HSE06 predicts that H interstitial near Si3N4 on both polar faces of GaN (defect 3.7 Å deep in GaN from interface 1, gallium face (0001) in contact with Si3N4, attached to 1 N when its charge is +1 and 2 Ga when it is -1) (remark: one site in one model; the H stays a proton, with its electrons on the stack's own atoms; this method missed its lab check) has a 69Ga isotropic hyperfine interaction at the main spin-bearing atom, charge state 0 of 2033.9 MHz.

HSE06 gives the V_N + 2F defect close to the interface of SiO2 on the polar faces of Al0.25Ga0.75N (1.3 Å inside Al0.25Ga0.75N from interface 1, where its (0001) metal face meets SiO2) (remark: one site in one model; this method missed its lab check) a 69Ga isotropic hyperfine interaction at the main spin-bearing atom, charge state 0 of 5206.4 MHz.

HSE06 predicts that an O vacancy with added 2 H near the interface of amorphous SiO2 on β-Ga2O3(-201) (1.0 Å into the β-Ga2O3 from interface 1) (remark: one site in one model; its depth differs with its charge; this method missed its lab check) has a 69Ga isotropic hyperfine interaction at the main spin-bearing atom, charge state +1 of 1579.4 MHz.

HSE06 predicts that Ga on Al's site near the interface of Al2O3 on Al0.25Ga0.75N(0001) (1.7 Å into the amorphous Al2O3 from interface 1, the Ga face, (0001), of Al0.25Ga0.75N against Al2O3, at a site bonded to 5 O) (remark: one site in one model; this method missed its lab check) has a 69Ga isotropic hyperfine interaction at the main spin-bearing atom, charge state -1 of 5815.3 MHz.

HSE06 gives an O vacancy with added F near the SiO2/GaN(1-100) interface (0.7 Å into the a-SiO2 from interface 1) (remark: one site in one model; this method missed its lab check) a 69Ga isotropic hyperfine interaction at the main spin-bearing atom, charge state 0 of 2425.2 MHz.